According to PBE, Na2PdO2 (space group Immm, no. 71) has a total magnetic moment per atom of 0.00 μB/atom.
At the PBE level, rhombohedral KIO3 (space group R3m) shows a total magnetic moment per atom of 0.00 μB/atom.
According to r²SCAN, ThRu3Si2 (space group P6/mmm, no. 191) has a total magnetic moment per atom of 0.00 μB/atom.
According to PBE, NaNdSe2 (space group Fd-3m, no. 227) (remark: 4f moments left out) has a total magnetic moment per atom of 0.00 μB/atom.
At the r²SCAN level, BiTaO4 (space group I4_1/amd, no. 141) shows a total magnetic moment per atom of 0.00 μB/atom.
At the r2SCAN+D4 level, P3N3Br8 (space group Cm, no. 8) shows a total magnetic moment per atom of 0.00 μB/atom.
At the PBEsol level, LaAuAl (space group Imm2) shows a total magnetic moment per atom of 0.00 μB/atom.
According to PBE, Zr3Ir5B2 (space group P4/mbm) has a total magnetic moment per atom of 0.00 μB/atom.